zinc-blende AlAs [F-43m], Ti on Al's site, net spin 1 μB at charge 0 and 2 μB at charge -1 | DFT-r2SCAN (remark: such values missed their lab check) | free-to-bound emission linewidth at 0 K (hole capture in charge state -1): 0.14 eV
amorphous In-Ga-Zn-O (In:Ga:Zn = 10:1:1), O atom (neighbours Ga at 2.03 Å (which has 5 O), In at 2.11 Å (6 O), In at 2.16 Å (6 O)), defect-free, quenched sample 6, rearranged to a lower-energy structure, broadened by 1 eV, energy axis aligned to the experimental ZnO peak | LAK with a full core hole on r2SCAN geometries (remark: not checked against measurements; a learned potential made the glass) | σ_peak (O K-edge absorption, 1st of 5 peaks): 1.18 Mb | σ_peak (O K-edge, 2nd of 5 peaks): 0.62 Mb | O K-edge absorption cross section at the 3rd of 5 peaks: 0.48 Mb | peak absorption cross section σ_peak at the oxygen K edge (4th peak out of 5): 0.51 Mb | peak absorption cross section σ_peak at the oxygen K edge (5th peak out of 5): 0.45 Mb